DFT results

SrNi4In2 in I4/mcm, no. 140 was studied in r2SCAN, where its average volume per atom equals 17.4 Å³ per atom.

ScHf4Zn5 in P4/mmm, no. 123 was studied in r2SCAN, where its average volume per atom equals 17.8 Å³ per atom.

Within r2SCAN, TaNbInC in P-6m2, no. 187 is found to have an average volume per atom of 15.7 Å³ per atom.

Within SevenNet-0 (machine-learned potential), Mg2Cd3Se2Te3 in Imm2, no. 44 is found to have an average volume per atom of 32.7 Å³ per atom.

Within PBEsol, CsPbIBr2 in Pmn21 is found to have an average volume per atom of 39.4 Å³ per atom.

Within PBEsol, BaAuBiSe3 in P2_1/m, no. 11 is found to have an average volume per atom of 27.9 Å³ per atom.

WFe5Al4 in P4/mmm, no. 123 was studied in r2SCAN, where its average volume per atom equals 12.8 Å³ per atom.

Within r²SCAN+D3(BJ), Sb2SSe2 in C2/m, no. 12 is found to have an average volume per atom of 26.0 Å³ per atom.